First-principles data

[r2SCAN+rVV10] unsupported (100) nanosheet comprising 8 cationic layers of t-Hf0.5Zr0.5O2 (P42/nmc), indexed on a 3.6 × 3.6 × 5.2 Å cell, Hf and Zr in alternate planes, with 3 × (O added as a peroxide) on each face per 37 Å² cell (remark: not checked against measurements; it may have no barrier to the lower form; only metastable): ECN of cation layer 7 from the higher-vacuum-level face = 6.7, ECN of cation layer 8 from the higher-vacuum-level face = 7.0